Computed values

Q: What does DFT (r2SCAN) give for SnGaAuPdBa (space group P4/nmm, no. 129)?
A: The width of hyperbolic range is 0.00 eV and the mean interband ε2 from 800 to 2500 nm is 34.

Q: What does DFT (r2SCAN) give for Ag5CuS3 (space group C2/m)?
A: The states at the Fermi level is 0.009 per eV per atom.

Q: What does DFT (r2SCAN) give for PtPdLaGe2 (space group P4/nmm, no. 129)?
A: The states at Fermi level with spin-orbit coupling is 0.50 per eV per atom.

Q: What does DFT (r2SCAN) give for Pd7ZnSb2As2 (space group I4/mmm)?
A: The quadrupole coupling size (Sb) is 90.0 MHz, the highest NQR line (Sb) is 27.0 MHz, the field gradient Vzz (As) is -10.6 ×10²¹ V/m², the field gradient's asymmetry (As) is 0.00, the quadrupole coupling size (As) is 79.8 MHz and the highest NQR line (As) is 39.9 MHz.

Q: What does DFT (r2SCAN) give for the 99Ru Mössbauer spectrum of Ru2Nb2Y (space group I4/mmm, no. 139)?
A: The isomer shift against Ru metal (Ru) is 0.40 mm/s, the quadrupole coupling (Ru) is -0.64 mm/s, the field gradient Vzz (Ru) is -8.32 ×10²¹ V/m² and the field gradient's asymmetry (Ru) is 0.00.

Task: estimate the DFT (r2SCAN) result for fluoborite (Mg3BO3F3).
Answer: electrons per atom (filled shells, B 2p) 1.0, band centre from the valence band top (filled shells, B 2p) -3.82 eV, electrons per atom (filled shells, O 2p) 5.2, band centre from the valence band top (filled shells, O 2p) -2.14 eV, electrons per atom (filled shells, F 2p) 5.8 and band centre from the valence band top (filled shells, F 2p) -3.26 eV

Q: What does hybrid DFT (HSE06) give for C20H28N8Na2NiO6 (space group P-1, no. 2)?
A: The calculated least direct gap is 4.33 eV.

Q: What does DFT (r2SCAN) give for TaZr2Ca3N6 (space group C2/m, no. 12)?
A: The elastic constant (C46) is 8.1 GPa.